formula, symmetry, case, theory, energy of formation [eV/atom]
MnGe3O8, Immm, -, r2SCAN meta-GGA, -1.86
RbZn2Sb2, C2/m, no spin, r2SCAN meta-GGA, -0.29
AlZr4S8, F-43m, -, r2SCAN+rVV10, -1.70
Na2NiSi11, P42/mmc, -, HSE06 hybrid DFT, -0.01
Li2PdAs, F-43m, -, r2SCAN meta-GGA, -0.68
NaNi2O4, P21/m, -, r2SCAN+U, -1.16
TiW8Bi, I4/mmm, no spin, r2SCAN meta-GGA, -0.01
Au3Sn4, R-3m, -, r2SCAN meta-GGA, -0.10
Ti2TaC3, P-3m1, -, r2SCAN meta-GGA, -0.93
BaPd4Sb3, Cmcm, -, r2SCAN meta-GGA, -0.66
Li2BiSbSe4, Imma, -, r2SCAN+rVV10, -0.77
TiNb4O5, P4/mmm, -, r2SCAN meta-GGA, -2.33